DFT results

| Compound | Case | Functional | Length of the new C-F bond in the product [Å] | Length of the new C-H bond in the product [Å] |
|---|---|---|---|---|
| diamond(111):F at one monolayer, one F bonded to each outermost C atom | etch step (*C)3CF + HF(g) → (*C)2CF2 + *CH (HF breaking the C-C back bond), in-plane cell area of 0.88 nm² | r2SCAN+rVV10 | 1.32 | 1.03 |